Computed values

Formula  System  Functional  Remark  Transition-state destabilisation relative to the clean surface, both energies referenced to the gas (positive = less stable) [eV]
reaction Ir(acac)(CO)2* + O* → Ir(CH3C(O)CC(CH3)O)(CO)2* + OH* on Ir(211) precovered with 7.7 O per nm²  1.82 nm² cell, acac: acetylacetonate  r2SCAN+rVV10//rev-vdW-DF2  the same calculation in rev-vdW-DF2 missed its lab check on clean surfaces' barriers  1.37
dissociation of adsorbed AlCl3 into adsorbed AlCl2 and Cl on CO-precovered Al/Ni-terminated NiAl(110) (8.5 CO/nm²)  0.94 nm² cell  RPBE//rev-vdW-DF2  the barrier may be too high, as the path starts above the reactants' lowest state; the saddle has no imaginary mode on a rigid slab; it binds differently on the clean surface  2.16